Simulation summary

Compound; Symmetry; System; Method; Remark; Result; lab value
tetragonal VCu2AuSe4; No. 111; -; r2SCAN+SOC; -; formation energy -0.48 eV per atom; -
tetragonal Pt4Ti; No. 87; -; r2SCAN+rVV10; -; formation energy -0.65 eV per atom; -
tetragonal Ga2AuLa3; No. 123; -; r2SCAN; -; volume 26.9 Å³ per atom; -
tetragonal Au3Nb; No. 123; -; r2SCAN; -; formation energy -0.13 eV per atom; -
monoclinic AlInCu2O4; No. 12; -; r2SCAN; -; calculated smallest direct gap 1.502 eV; -
tetragonal ZnMgO2; No. 141; -; HSE06@PBE; -; calculated band gap 3.77 eV; Mg0.5Zn0.5O (alloy): band gap 4.5 eV (film)
tetragonal Li2SrSiO4 (lithium strontium orthosilicate); No. 121; -; LDA; -; formation energy -3.06 eV per atom; -
rhombohedral AlScN2; No. 166; (0001)-plane biaxial strain: +3%; r2SCAN-L; -; "energy relative to the unstrained cell 28.56 meV/atom; mean in-plane stress, positive in tension 15.38 GPa"; -
rhombohedral Sn2FeLiO6; No. 146; -; Hartree-Fock; not the ground state; calculated band gap 13.40 eV; -
Ba2Ca2As2O; I4/mmm; -; PET-OMAD-S (machine-learned potential); -; "shear modulus (Hill average) 29.11 GPa; Young's modulus (Hill average) 72.14 GPa; elastic constant C11 95.48 GPa; elastic constant C12 35.02 GPa; elastic constant C13 19.65 GPa; elastic constant C33 79.81 GPa"; -
orthorhombic ZnMg2S2Te; No. 36; -; r2SCAN; -; static dielectric constant 7.8; -
InGaSe2; C2/c; -; r2SCAN; -; formation energy -0.60 eV per atom; -
tetragonal AlV3; No. 123; (100)-plane biaxial strain: -1.6%; r2SCAN; -; volume 13.5 Å³ per atom; -
tetragonal CuRh3; No. 123; -; MACE-MPA-0 (machine-learned potential); -; volume 13.7 Å³ per atom; -
monoclinic In3Se2S2; No. 12; under biaxial strain of -4.5% in the (001) plane, other dimensions fixed; PBEsol; -; lowest optical phonon at the zone centre (negative if imaginary) 58.87 cm⁻¹; -
trigonal ZnMo2; No. 164; -; HSE06; -; volume 15.0 Å³ per atom; -